gas-phase fragmentation of NiCl(NH2)⁺ to Cl⁺ and neutral Ni(NH2) by ωB97M-V//ωB97X-D3(BJ) (remark: not checked against measurements; a ground state's spin is unsure; spin-contaminated) → D(0 K) 7.69 eV
gas-phase dissociation BF3(NCMe)⁺ (in loosely held pieces) → BF2(NCMe)⁺ + F, NCMe: acetonitrile by ωB97M-V//ωB97X-D3(BJ) (remark: not checked against measurements) → D(0 K) 0.34 eV
the gas-phase dissociation SbH3⁻ → SbH2 + H⁻ by ωB97M-V//ωB97X-D3(BJ) (remark: not checked against measurements; the ion is at best metastable) → D(0 K) 1.36 eV
the gas-phase dissociation Ta(NEt)I3⁺ → Ta(NEt)I2 + I⁺ by ωB97M-V//ωB97X-D3(BJ) (remark: not checked against measurements; includes a large, rough spin-orbit shift) → D(0 K) 4.74 eV
gas-phase dissociation Ru(CO)3(tBu-dad)⁺ → Ru(CO)3 + tBu-dad⁺, tBu-dad: 1,4-di-tert-butyl-1,4-diazabutadiene by ωB97M-V//ωB97X-D3(BJ) (remark: not checked against measurements) → D(0 K) 4.93 eV
gas-phase fragmentation of SiOCl(OH)⁺ to O⁺ and neutral SiCl(OH) by ωB97M-V//ωB97X-D3(BJ) (remark: not checked against measurements) → D(0 K) 8.72 eV
gas-phase dissociation NHtBu⁺ (rearranged) → (CH3)2CNH + CH3⁺, parent molecule: tert-butylaminyl radical by ωB97M-V//ωB97X-D3(BJ) (remark: not checked against measurements) → D(0 K) 5.41 eV
gas-phase dissociation W(CF3)F5⁺ (rearranged) → WF5 + CF3⁺ by ωB97M-V//ωB97X-D3(BJ) (remark: not checked against measurements) → D(0 K) 1.47 eV
gas-phase dissociation GaCl2(OPh)⁺ → GaCl2⁺ + OPh by ωB97M-V//ωB97X-D3(BJ) (remark: not checked against measurements) → D(0 K) 2.84 eV
the gas-phase dissociation HfCp2(OMe)⁻ → HfCp2 + OCH3⁻ by ωB97M-V//ωB97X-D3(BJ) (remark: not checked against measurements; a ground state's spin is unsure; more diffuse functions might bind the anion more; the ion is at best metastable) → D(0 K) 3.56 eV
gas-phase dissociation Al(OEt)3⁻ → Al(OEt)2 + OEt⁻ by ωB97M-V//ωB97X-D3(BJ) (remark: not checked against measurements) → D(0 K) 3.41 eV
gas-phase dissociation TaCl(OMe)⁺ → TaCl⁺ + OCH3 by ωB97M-V//ωB97X-D3(BJ) (remark: not checked against measurements) → D(0 K) 5.66 eV
gas-phase Cl-loss channel [CoFCl]⁺ → [CoF]⁺ + Cl by ωB97M-V//ωB97X-D3(BJ) (remark: not checked against measurements) → D(0 K) 2.07 eV
H⁺ loss from the rearranged gas-phase ScH2(NH2)⁺ ion to give ScH(NH2) by ωB97M-V//ωB97X-D3(BJ) (remark: not checked against measurements) → D(0 K) 9.74 eV
BCl(NH2)⁻(g) → BCl(g) + NH2⁻(g) by ωB97M-V//ωB97X-D3(BJ) (remark: not checked against measurements) → D(0 K) 4.07 eV
the gas-phase dissociation CoOI2⁺ (rearranged) → CoI2⁺ + O by ωB97M-V//ωB97X-D3(BJ) (remark: not checked against measurements; a ground state's spin is unsure) → D(0 K) 3.11 eV
gas-phase fragmentation of YCl2Br⁺ to Br⁺ and neutral YCl2 by ωB97M-V//ωB97X-D3(BJ) (remark: not checked against measurements) → D(0 K) 6.16 eV
the gas-phase dissociation MgCl(SH)⁺ → Mg(SH) + Cl⁺ by ωB97M-V//ωB97X-D3(BJ) (remark: not checked against measurements) → D(0 K) 8.19 eV
the gas-phase dissociation AsCl2(OtBu)⁺ → AsCl(OtBu) + Cl⁺ by ωB97M-V//ωB97X-D3(BJ) (remark: not checked against measurements; the ion is at best metastable) → D(0 K) 6.76 eV
gas-phase dissociation HfCp2Br⁺ → HfCp2⁺ + Br by ωB97M-V//ωB97X-D3(BJ) (remark: not checked against measurements) → D(0 K) 4.13 eV
the gas-phase dissociation PHBr2⁺ → PHBr⁺ + Br by ωB97M-V//ωB97X-D3(BJ) (remark: not checked against measurements) → D(0 K) 2.08 eV
the gas-phase dissociation Ir(acac)(C4H6)⁻ → Ir(C4H6) + acac⁻, acac: acetylacetonato, ligand: butadiene by ωB97M-V//ωB97X-D3(BJ) (remark: not checked against measurements) → D(0 K) 2.60 eV
the gas-phase dissociation SnMe⁻ → Sn⁻ + CH3 by ωB97M-V//ωB97X-D3(BJ) (remark: not checked against measurements) → D(0 K) 1.97 eV
gas-phase dissociation Si(nPr)F3⁺ → SiF3⁺ + nPr by ωB97M-V//ωB97X-D3(BJ) (remark: not checked against measurements) → D(0 K) 2.69 eV